DFT results

According to optB88-vdW//rev-vdW-DF2, delta-Al3Pd2 (space group P-3m1) (remark: counts from a falsely ferromagnetic state of an element) has a formation energy from the elements of -0.79 eV per atom. At the rev-vdW-DF2 level, α-Zn3P2 (space group P42/nmc) (remark: not checked against measurements) shows a formation energy from the elements (from solid Zn and black phosphorus) of -0.19 eV per atom. According to optB88-vdW//rev-vdW-DF2, Al2Ru (space group Fddd) has a formation energy from the elements of -0.70 eV per atom. According to RPBE//rev-vdW-DF2, CoP (space group Pnma) (remark: not checked against measurements) has a formation energy from the elements (from solid Co and black phosphorus) of -0.55 eV per atom. According to RPBE//rev-vdW-DF2, B6Nb5 (space group Cmmm) (remark: not checked against measurements) has a formation energy from the elements of -0.79 eV per atom. At the r2SCAN+rVV10//rev-vdW-DF2 level, Sc4C3 (space group I-43d) (remark: not checked against measurements; counts from a magnetic state of an element, which rev-vdW-DF2 finds nonmagnetic) shows a formation energy from the elements of -0.68 eV per atom. According to optB88-vdW//rev-vdW-DF2, F4Pd (space group Fdd2) (remark: not checked against measurements; counts from a falsely ferromagnetic state of an element) has a formation energy from the elements of -1.32 eV per atom. At the rev-vdW-DF2 level, Ti4O7 (space group P-1) (remark: not checked against measurements; open d shells are described poorly without a U) shows a formation energy from the elements of -3.16 eV per atom. In the lab, Ti4O7 (P-1) shows a formation enthalpy of -3404.5 kJ/mol (single crystal, 298.15 K, 3rd law equilibria). According to r2SCAN+rVV10//rev-vdW-DF2, Cl2W (space group Cmce) (remark: not checked against measurements) has a formation energy from the elements of -0.95 eV per atom. As measured, Cl2W (Cmce) has a formation enthalpy of -257.32 kJ/mol (single crystal, 298 K, combustion calorimetry). According to r2SCAN+rVV10//rev-vdW-DF2, AlB2-type B2Zr (remark: not checked against measurements) has a formation energy from the elements of -1.09 eV per atom. When B2Zr (P6/mmm) is measured, the formation enthalpy is -324 kJ/mol (298 K). At the rev-vdW-DF2 level, P2Pd (space group C2/c) (remark: not checked against measurements; counts from a falsely ferromagnetic state of an element) shows a formation energy from the elements (from solid Pd and black phosphorus) of -0.45 eV per atom. According to rev-vdW-DF2 in VASP, C40 TaSi2 (space group P6422) has a formation energy from the elements of -0.46 eV per atom. In experiments on TaSi2 (P6422), the formation enthalpy is -28 kcal/mol (298 K).